Simulation summary

At the SevenNet-l3i5 (machine-learned potential) level, the (100) surface of HfO2 (Pca21) (10.5 Å film) shows a surface formation energy of 1.1 J/m2. At the GGA-PBE level, a (111) slab of cubic Mo (Im-3m, #229) (9.9 Å film) (remark: doubtful: it includes the strain energy of another functional's geometry) shows a surface formation energy of 3.0 J/m2. Experiment gives Mo (Im-3m) a mean surface energy of 1.96 J/m² (at melting point). According to GGA-PBE, a (100) slab of tetragonal LiTiO2 (I41/amd, #141) (6.1 Å film) has a surface formation energy of 0.9 J/m2. According to GGA-PBEsol, a (001) slab of niningerite (MgS) (7.8 Å film) has a surface formation energy of 0.5 J/m2.